With PBEsol, we obtain for Pt substituting for Rh in B2 AlRh [Pm-3m] (12.5% Pt) (remark: doubtful) a DOS within ~0.4 eV of EF of 0.382 states/eV per atom.
Calculations on a neutral W-on-Al antisite (site 6 of 7) in WAl4 [P1] (30-atom cell) with SCAN yield a DOS within ~0.4 eV of EF of 0.296 states/eV per atom.